First-principles data

- bare (111)-oriented copper surface, surface Cu atom (bonded to 9 Cu, and to N of the adsorbate; 0.2 Å above the adsorbate-free surface's top heavy atom; one of 2 alike) beside the adsorbed product of the step SiH3(NiPr2) → SiH3* + NiPr2*, 1.14 nm⁻² coverage: RPBE ΔSCF on r2SCAN+rVV10 geometries (remark: its lab check passed, but had no case like this; the product may have lower forms) E_B(Cu 2p3/2) (E_F = 0, calibrated to one experimental line) 932.47 eV, Cu 2p3/2 binding energy shift relative to the substrate peak -0.34 eV
- clean Cu2O(111), surface Cu atom (bonded to O, and to Cl of the adsorbate; 0.5 Å below the adsorbate-free surface's top heavy atom) beside reacted AlMe2Cl (split into CH3AlCl (on Cu and O) and CH3O (with O from the slab, with no bond to the surface)), 0.81 nm⁻² coverage: r2SCAN ΔSCF on r2SCAN+rVV10 geometries (remark: its lab check passed, but had no case like this; another termination may be more stable; the surface is metastable, as it has a lower form; its calibration, in a metal, may not carry over; other products may be lower; less sure for a transition metal in a compound) Cu 2p3/2 core ionization energy (relative to the vacuum level of the surface with no adsorbate, calibrated using one experimental peak) 937.90 eV